According to rev-vdW-DF2, the band of the Si-O stretch of OH bonded to Si (mixed with the motion of the slab's own bonds; the lower in wavenumber of 2 such; 3 modes per cell) on amorphous SiO₂ with 4.1 OH/nm² (1.5 nm² supercell) (remark: one small patch, and a learned potential made the glass) has a mean length of the stretching bonds of 1.640 Å. According to PBEsol, the band of the O-H stretch of hydrogen-bonded OH bonded to three Al (the 2nd highest in wavenumber of 3 such; one mode per cell) at the reacting site after the step O-H* + SiMe3(NMe2) → O-SiMe3* + HNMe2 on hydroxylated α-Al2O3(1-102), with 4.1 terminal OH and 4.1 bridging OH per nm² (1.2 nm² cell) (remark: the product may have lower forms) has a mean length of the stretching bonds of 1.048 Å. According to r²SCAN+rVV10, the band of the Ga-O stretch of O bonded to Ga and Si (mixed with the Si-O stretch of O bonded to Ga and Si; one mode per cell) at the reacting site after the step O-H* + SiMe3(NMe2) → O-SiMe3* + HNMe2 on GaAs(110) fully covered with Ga–OH and As–H groups (one adsorbate per top-layer Ga or As) (1.4 nm² supercell) (remark: the product may have lower forms) has a mean length of the stretching bonds of 1.809 Å, a Cartesian force constant between the bond's two atoms (along the bond) of 17.0 eV/Å² and a share of the named motion in the band of 55 %. At the PBEsol level, the band of the symmetric N-H stretch of hydrogen-bonded NH2 bonded to Hf and Si (one mode per cell) at the reacting site after the step N-H* + HfI4 → N-HfI3* + HI on (0001) face of beta-Si₃N₄ carrying 6.0 NH₂ sites and 6.0 NH sites per nm² (1.5 nm² supercell) (remark: the product may have lower forms) shows a mean length of the stretching bonds of 1.031 Å. At the r²SCAN+rVV10 level, the band of the C-H stretch of CH3 bonded to C (the higher in wavenumber of 2 such; 2 modes per cell) at the reacting site after the step SiH3(NiPr2) → SiH3* + NiPr2* on bare Ru(0001) (1.0 nm² cell) (remark: the product may have lower forms) shows a mean length of the stretching bonds of 1.094 Å and a Cartesian force constant between the bond's two atoms (along the bond) of 29.6 eV/Å². At the PBEsol level, the band of the C-H stretch of CH2 bonded to C and two Mo (the lower in wavenumber of 2 such; one mode per cell) at the reacting site after the step Et* → CH2=CH2* + H* (earlier: Et is adsorbed alone) on clean (110) surface of molybdenum (1.1 nm² supercell) (remark: the product may have lower forms) shows a mean length of the stretching bonds of 1.145 Å. At the PBEsol level, the band of the symmetric Rh-Si stretch of SiH bonded to three Rh (one mode per cell) at the reacting site after the step SiH2Cl* → SiH2* + Cl* (earlier: SiH2Cl2 dissociates at its bond to Cl) on bare Rh(111) (1.0 nm² cell) (remark: the product may have lower forms) shows a mean length of the stretching bonds of 2.289 Å. According to r²SCAN+rVV10, the band of the Ga-O stretch of OH bonded to Ga (one mode per cell) at the reacting site after the step O-SiH2(NEt2)* + H2O → O-SiH2(OH)* + HNEt2 (earlier: SiH2(NEt2)2 binds at O-H and loses NEt2 as HNEt2) on amorphous InGaZnO₄ with 6.9 OH/nm² (1.2 nm² supercell) (remark: one small patch, and a learned potential made the glass; the product may have lower forms) has a mean length of the stretching bonds of 1.833 Å and a Cartesian force constant between the bond's two atoms (along the bond) of 15.6 eV/Å². At the r²SCAN+rVV10 level, the band of the C-H stretch of CH2 bonded to C and Ir (the lower in wavenumber of 2 such; one mode per cell) at the reacting site after the step ZnEt* → Zn* + Et* (earlier: ZnEt2 dissociates at its bond to Et) on clean (111) surface of iridium (1.0 nm² supercell) (remark: the product may have lower forms) shows a mean length of the stretching bonds of 1.100 Å. According to r²SCAN+rVV10, the band of the Ge-S stretch of SH bonded to Ge (one mode per cell) at the reacting site after the step S-H* + MoO2Cl2 → S-MoO2Cl* + HCl on Ge(100)-(2×1), with one SH and one H on each dimer, and every SH on the same side of the row (1.3 nm² cell) (remark: the product may have lower forms) has a mean length of the stretching bonds of 2.236 Å and a Cartesian force constant between the bond's two atoms (along the bond) of 10.7 eV/Å². According to r²SCAN+rVV10, the band of the Si-Si stretch of Si bonded to three C and Si (mixed with the motion of the slab's own bonds; one mode per cell) at the reacting site after the step SiMe3(NMe2) → SiMe3* + NMe2* on bare Si(100), with buckled dimers (p(2×2)) (1.2 nm² cell) (remark: the product may have lower forms) has a mean length of the stretching bonds of 2.357 Å, a Cartesian force constant between the bond's two atoms (along the bond) of 8.1 eV/Å² and a share of the named motion in the band of 46 %. According to PBEsol, the band of the O-H stretch of hydrogen-bonded OH bonded to Hf (one mode per cell) at the reacting site before the step O-H* + MoO2Cl2 → O-MoO2Cl* + HCl on amorphous HfO2 with 6.7 OH per nm² (1.2 nm² cell) (remark: one small patch, and a learned potential made the glass) has a mean length of the stretching bonds of 0.985 Å. According to PBEsol, the band of the O-H stretch of OH bonded to two Zr (one mode per cell) at the reacting site after the step O-H* + HfCl4 → O-HfCl3* + HCl on hydroxylated monoclinic ZrO2(-111), with 4.5 bridging OH per nm² (1.3 nm² cell) (remark: the product may have lower forms) has a mean length of the stretching bonds of 0.979 Å. At the r²SCAN+rVV10 level, the band of the antisymmetric Si-H stretch of SiH2 bonded to two Si (one mode per cell) at the reacting site after the step Si2H6(g) → Si2H5* + H* (at the two atoms of one dimer (bare Si and bare Si)) on clean Si₀.₅Ge₀.₅(001)(2×1) (2.5 nm² supercell) (remark: the product may have lower forms) shows a mean length of the stretching bonds of 1.489 Å and a Cartesian force constant between the bond's two atoms (along the bond) of 16.4 eV/Å². At the rev-vdW-DF2 level, the band of the antisymmetric Cu-N stretch of N bonded to two C and two Cu (mixed with the skeletal bend at N bonded to two C and two Cu; one mode per cell) at the reacting site after the step SiMe3(NMe2) → SiMe3* + NMe2* on bare Cu(100) (1.0 nm² cell) (remark: the product may have lower forms) shows a mean length of the stretching bonds of 2.008 Å. At the PBEsol level, the band of the symmetric La-O stretch of OH bonded to Hf and two La (mixed with the antisymmetric La-O stretch of O bonded to Hf and three La; skeletal bend at Hf bonded to two Cl and four O; one mode per cell) at the reacting site after the step O-HfCl3* + H2O → O-HfCl2(OH)* + HCl (earlier: HfCl4 binds at O-H and loses Cl as HCl) on hydroxyl-terminated hexagonal La₂O₃(0001) with a surface OH density of 10.0 nm⁻² (1.2 nm² supercell) (remark: one of several forms of this termination; the product may have lower forms) shows a mean length of the stretching bonds of 2.503 Å. At the rev-vdW-DF2 level, the band of the antisymmetric Hf-N stretch of N bonded to two C and Hf (mixed with the rock of CH3 bonded to N; one mode per cell) at the reacting site after the step O-H* + Hf(NMe2)4 → O-Hf(NMe2)3* + HNMe2 on hydroxylated MgO(111), with 13.1 bridging OH per nm² (0.9 nm² cell) (remark: the product may have lower forms) shows a mean length of the stretching bonds of 2.135 Å. At the HSE06-D3(BJ) level, the band of the symmetric N-C stretch of CH3 bonded to N (the lower in wavenumber of 2 such; one mode per cell) at the reacting site after the step Hf(NMe2)4 → Hf(NMe2)3* + NMe2* on clean AlN(10-10) (0.9 nm² supercell) (remark: the product may have lower forms) shows a mean length of the stretching bonds of 1.468 Å.